PBEsol on r2SCAN+rVV10 geometries gives a shorted parallel-plate capacitor made of (0001)-oriented WZ Al0.67Sc0.33N and (111)-oriented, titanium-terminated TiN electrodes (8-cation-plane film with zigzag chains of the minority cation, rock-salt TiN strained to the film lattice, abrupt single-domain model, top interface with Mo substituted for the electrode's first-plane metal, P directed toward it) (remark: not checked against measurements; the electrode is strained by up to 5.6%) a top-interface electron Schottky barrier shift with respect to the unmodified interface of -0.11 eV.